DFT results

hydroxylated monoclinic HfO2(-111), with 2.3 terminal OH and 2.3 bridging OH per nm², reaction Ru(EtCp)2 → Ru(EtCp)* + EtCp* (Ru(EtCp)2 = bis(ethylcyclopentadienyl)ruthenium), 1.31 nm² cell by r²SCAN+rVV10 (remark: not checked against measurements) → reaction energy (from the separated reactants to the adsorbed products, with the surface annealed) 0.63 eV
clean (100)-oriented TiN surface, reaction TiI4 → TiI3* + I* at a full inhibitor layer of aniline (bound by aniline → C6H6N* + ½ H2; 4.5 per nm²), less one molecule per cell,, A = 1.78 nm² per cell by optB88-vdW//r²SCAN+rVV10 (remark: not checked against measurements) → reaction energy (from the separated reactants to the adsorbed products) -1.07 eV
bare (111) face of copper, reaction [C6H5FN]* + HfCl4 → Cl* + [C6H5FN]HfCl3 at a full inhibitor layer of FC6H4NH2 (bound by FC6H4NH2 → C6H5NF* + ½ H2; 5.4 per nm²), A = 1.48 nm² per cell by rev-vdW-DF2//r²SCAN+rVV10 (remark: not checked against measurements; a surface atom is drawn up, over an unknown barrier) → reaction energy (from the separated reactants to the separated products) 1.78 eV
amorphous SiO2 with 4.1 OH per nm², reaction [C7H5O2]* + Ru(EtCp)2 → EtCp* + [C7H5O2]Ru(EtCp) (Ru(EtCp)2 = bis(ethylcyclopentadienyl)ruthenium) at a full inhibitor layer of benzoic acid (bound by PhCOOH + OH* → C7H5O2* + H2O; 3.4 per nm²), less one molecule per cell,, 1.45 nm² cell by r²SCAN+rVV10 (remark: not checked against measurements; one patch of a glass that a learned potential made; the slab has a lower form) → reaction energy (from the separated reactants to the separated products) 3.04 eV
bare (0001) face of ruthenium, reaction C3H7O* + H2O → iPrOH + OH* at a full inhibitor layer of isopropanol (bound by iPrOH → C3H7O* + ½ H2; 3.8 per nm²), A = 1.57 nm² per cell by r²SCAN+rVV10 (remark: this method missed its lab check on layers' densities and losses; a structure isn't fully relaxed) → reaction energy (from the separated reactants to the adsorbed products) -0.31 eV, reaction energy (from the separated reactants to the separated products) 0.59 eV, desorption energy of the gaseous product 0.89 eV
β-Si3N4(0001) with 6.0 Si-H and 6.0 NH per nm², reaction Ru(dmbd)(CO)3 → Ru(dmbd)(CO)2* + CO (Ru(dmbd)(CO)3 = tricarbonyl(2,3-dimethylbutadiene)ruthenium), 1.50 nm² cell by HSE06-D3(BJ)//r²SCAN+rVV10 (remark: not checked against measurements) → reaction energy (from the separated reactants to the adsorbed products) 1.03 eV, reaction energy (from the separated reactants to the separated products) 1.21 eV, desorption energy of the gaseous product 0.17 eV
hydroxyl-covered wurtzite ZnO(0001) (bridging OH coverage 5.6 nm⁻²), reaction O-H* + Ru(dmbd)(CO)3 → O-Ru(CO)3(dmbd·H)* (Ru(dmbd)(CO)3 = tricarbonyl(2,3-dimethylbutadiene)ruthenium), A = 1.08 nm² per cell by optB88-vdW//r²SCAN+rVV10 (remark: not checked against measurements; the polar slab has an unscreened field) → reaction energy (from the separated reactants to the adsorbed products, with the surface annealed) -1.08 eV
bare TaN(100), cubic phase, distorted, reaction BuSH → SH* + C4H9* (BuSH = butanethiol), A = 1.54 nm² per cell by rev-vdW-DF2//r²SCAN+rVV10 (remark: not checked against measurements; a structure isn't fully relaxed; its electronic state is in doubt; the ideal slab's distortion is peculiar to this cell) → reaction energy (from the separated reactants to the adsorbed products, with the surface annealed) -2.60 eV
bare (110) face of tungsten, reaction [C4H9S]* + Hf(NO3)4 → NO3* + [C4H9S]Hf(NO3)3 at a full inhibitor layer of butanethiol (bound by BuSH → C4H9S* + ½ H2; 6.1 per nm²), less one molecule per cell,, A = 1.48 nm² per cell by rev-vdW-DF2//r²SCAN+rVV10 (remark: not checked against measurements; other bonds change too; the reference layer relaxed to a lower form) → reaction energy (from the separated reactants to the separated products) -4.82 eV
amorphous MoO3 surface bearing 4.1 OH groups per square nanometer, a model of the native oxide on Mo metal, reaction [C5H5N]* + Ru(tmm)(CO)3 → [C5H5N]Ru(tmm)(CO)2* + CO (Ru(tmm)(CO)3 = tricarbonyl(trimethylenemethane)ruthenium) at a full inhibitor layer of pyridine (bound by pyridine → C5H4N* + H*; 2.0 per nm²), A = 1.46 nm² per cell by r²SCAN+rVV10 (remark: not checked against measurements; one patch of a glass that a learned potential made) → reaction energy (from the separated reactants to the separated products) 1.43 eV
a-WO3 with 4.1 OH/nm² (W native oxide model), reaction O-H* + MoCl5 → O-MoCl4* + HCl at a full inhibitor layer of 3-hexyne (bound by hexyne + H* → C6H11*; 2.7 per nm²), less one molecule per cell,, A = 1.46 nm² per cell by rev-vdW-DF2//r²SCAN+rVV10 (remark: not checked against measurements; one patch of a glass that a learned potential made) → reaction energy (from the separated reactants to the separated products) 0.52 eV
Si(100)-(2×1), with one H on each dimer atom, carrying the product of Si-H* + MoO2Cl2 → Si-MoO2Cl* + HCl (with one of its O inserted into a bond of the surface), reaction MoOCl(μ-O)* + H2 → MoHO(μ-O)* + HCl, A = 1.18 nm² per cell by optB88-vdW//r²SCAN+rVV10 (remark: not checked against measurements; a structure isn't fully relaxed; the precursor's own reaction is doubtful) → reaction energy (from the separated reactants to the adsorbed products) 0.99 eV, reaction energy (from the separated reactants to the separated products) 1.73 eV
amorphous Al2O3 with 7.2 OH/nm², reaction SiCl4 → SiCl3* + Cl* (with one of the surface's OH pulled off it and onto the Si in the product's settled form, so that the unit has no bond to the surface), A = 1.11 nm² per cell by HSE06-D3(BJ)//r²SCAN+rVV10 (remark: not checked against measurements; a product has no bond to the surface, and might desorb; one patch of a glass that a learned potential made; other bonds change too; the slab has a lower form) → reaction energy (from the separated reactants to the adsorbed products, with the surface annealed) -1.36 eV